Computed values

Crystal  Space group  System  Method  Result
ordered MoSSe0.5Te0.5  #187  I-for-Se substitution, substituted fraction x = 1/6  r²SCAN+rVV10  cell spin magnetic moment 0.994 μ_B; maximum local spin moment 0.231 μ_B
TaNb2Cd2  I4/mmm  -  r2SCAN meta-GGA  lattice parameter a 3.384 Å; lattice constant c 16.80 Å; ρ 10.21 g/cm³; ⟨dNN⟩ 2.860 Å; mean Ta–neighbor distance (8 nearest neighbors) 2.791 Å; mean Nb–neighbor distance (8 nearest neighbors) 2.898 Å
SnSi4C3Ge2  P3m1  N substituting for C (next to 1 Si), 1 in 9  r2SCAN meta-GGA  substitution energy -0.2 eV
TaZr2HfSe8  #10  -  HSE06 hybrid DFT  density of states within about 0.4 eV of the Fermi energy 0.237 states/eV per atom
ZnLi2SiSeSTe2  #1  -  r2SCAN meta-GGA  computed energy band gap 1.8 eV
HfSn3S4Se4  P3m1  neutral Se vacancy (site 1 of 4), 36-atom cell, from the pure elements  r²SCAN+D3(BJ)  E_form 1.6 eV
Mg2TiSn  P4/mmm  -  r2SCAN meta-GGA  density of states within about 0.4 eV of the Fermi energy 0.591 states/eV per atom
Sr5Mg4Zn  P4/mmm  (101) surface, 11.9 Å film  HSE06 hybrid DFT  vacuum work function 2.9 eV